Cs2CdGeO4 [I-4] by MACE-MPA-0 (machine-learned potential) (remark: without LO-TO splitting) -> highest zone-center phonon 698 cm⁻¹
Ca2LaGaCu2Se6 [Pm] by SevenNet-l3i5 (machine-learned potential) -> formation energy -1.16 eV per atom